Computed values

w-aluminum nitride, point defect Cr_Al, charge -1, spin 2, about C3v symmetry, nucleus: N with 4 Al at 1.87 to 1.90 Å, 4.8 Å from the atom with the most spin, mean of 6 alike by PBEsol on HSE06 geometries → ¹⁴N isotropic hyperfine coupling constant 0.62 MHz, dipolar hyperfine coupling T of ¹⁴N (A∥ = A_iso + 2T) 0.09 MHz, C_Q(¹⁴N) -0.30 MHz, spin density integrated over the atom's Voronoi cell 0.005 electrons